LDA gives Ti-alloyed polar Pca2₁ Hf0.5Zr0.5O2 with Ti on 6.25% of cation sites ((111) film at 0% biaxial strain, one quasi-random Hf15Zr15Ti2O64 cell, single domain, axis 1 the long one and 3 along the polarization as counted from fluorite) (remark: not checked against measurements) a d33,f (clamped film, out-of-plane) of -1.27 pm/V.
LDA predicts that polar orthorhombic (Pca21) HfO2 with Ti on 6.25% of the cation sites ((111) film at -3% biaxial strain, one quasi-random Hf30Ti2O64 cell, single domain, axis 1 the long one and 3 along the polarization as counted from fluorite) (remark: not checked against measurements) has a d33,f (clamped film, out-of-plane) of -2.19 pm/V.
r2SCAN+rVV10 gives Pca2₁ ZrO2 with 6.25% Gd on cation sites, compensated by vacancies on 1.56% of O sites ((001) film at -3% biaxial strain, one quasi-random Zr30Gd2O63 cell, single domain, axis 1 the long one and 3 along the polarization as counted from fluorite) (remark: not checked against measurements; functionals disagree widely) a d33,f (clamped film, out-of-plane) of 0.48 pm/V.
r2SCAN+rVV10 gives Pca2₁ Hf0.5Zr0.5O2 with 6.25% Mg on cation sites, compensated by vacancies on 3.12% of O sites ((001) film at 0% biaxial strain, one quasi-random Hf15Zr15Mg2O62 cell, single domain, axis 1 the long one and 3 along the polarization as counted from fluorite) (remark: not checked against measurements) a d33,f (clamped film, out-of-plane) of -1.84 pm/V.
PBEsol gives Pca2₁ HfO2 with 3.12% Sr on cation sites, compensated by vacancies on 1.56% of O sites ((111) film at 0% biaxial strain, one quasi-random Hf31SrO63 cell, single domain, axis 1 the long one and 3 along the polarization as counted from fluorite) (remark: not checked against measurements) a d33,f (clamped film, out-of-plane) of -2.26 pm/V.
r2SCAN+rVV10 predicts that wurtzite Al0.75Sc0.25N doped with 8.33% La on the cation sites ((0001) film at +3% biaxial strain, one quasi-random Al32Sc12La4N48 cell, single domain) (remark: this method missed its lab check) has a d33,f (clamped film, out-of-plane) of 17.59 pm/V.
LDA predicts that polar orthorhombic (Pca21) HfO2 with La on 6.25% of the cation sites and Ta on 6.25% of the cation sites ((001) film at -2% biaxial strain, one quasi-random Hf28La2Ta2O64 cell, single domain, axis 1 the long one and 3 along the polarization as counted from fluorite) (remark: not checked against measurements) has a d33,f (clamped film, out-of-plane) of -2.76 pm/V.
LDA predicts that Si-alloyed polar Pca2₁ HfO2 with Si on 6.25% of cation sites ((111) film at +2% biaxial strain, one quasi-random Hf30Si2O64 cell, single domain, axis 1 the long one and 3 along the polarization as counted from fluorite) (remark: not checked against measurements) has a d33,f (clamped film, out-of-plane) of -0.12 pm/V.
LDA predicts that wurtzite AlN doped with 8.33% La on the cation sites ((0001) film at -3% biaxial strain, one quasi-random Al44La4N48 cell, single domain) (remark: the same calculation in r2SCAN+rVV10 missed its lab check) has a d33,f (clamped film, out-of-plane) of 3.00 pm/V.
PBEsol predicts that Pca2₁ HfO2 with 12.5% Al on cation sites, compensated by vacancies on 3.12% of O sites ((111) film at 0% biaxial strain, one quasi-random Hf28Al4O62 cell, single domain, axis 1 the long one and 3 along the polarization as counted from fluorite) (remark: not checked against measurements; a more distorted form of the stress-free polar phase is lower) has a d33,f (clamped film, out-of-plane) of -5.66 pm/V.
r2SCAN gives Pca2₁ Hf0.5Zr0.5O2 with 6.25% Gd on cation sites, compensated by vacancies on 1.56% of O sites ((001) film at -1% biaxial strain, one quasi-random Hf15Zr15Gd2O63 cell, single domain, axis 1 the long one and 3 along the polarization as counted from fluorite) (remark: not checked against measurements) a d33,f (clamped film, out-of-plane) of -2.76 pm/V.
r2SCAN gives wurtzite AlN doped with 33.3% Gd on the cation sites ((0001) film at -1% biaxial strain, one quasi-random Al32Gd16N48 cell, single domain) (remark: the same calculation in r2SCAN+rVV10 missed its lab check) a d33,f (clamped film, out-of-plane) of 6.09 pm/V.
PBEsol gives P6_3mc AlN ((0001) film at 0% biaxial strain, single domain) (remark: not checked against measurements) a d33,f (clamped film, out-of-plane) of 4.48 pm/V.
PBEsol gives wurtzite GaN doped with 41.7% Sc on the cation sites ((0001) film at -3% biaxial strain, one quasi-random Ga28Sc20N48 cell, single domain) (remark: the same calculation in r2SCAN+rVV10 missed its lab check) a d33,f (clamped film, out-of-plane) of 3.22 pm/V.
LDA gives wurtzite Al0.67Sc0.33N doped with 8.33% Ga on the cation sites ((0001) film at +1% biaxial strain, one quasi-random Al28Sc16Ga4N48 cell, single domain) (remark: the same calculation in r2SCAN+rVV10 missed its lab check) a d33,f (clamped film, out-of-plane) of 19.23 pm/V.
PBEsol gives Pca2₁ Hf0.5Zr0.5O2 with 6.25% Al on cation sites, compensated by vacancies on 1.56% of O sites ((001) film at +1% biaxial strain, one quasi-random Hf15Zr15Al2O63 cell, single domain, axis 1 the long one and 3 along the polarization as counted from fluorite) (remark: not checked against measurements) a d33,f (clamped film, out-of-plane) of -4.17 pm/V.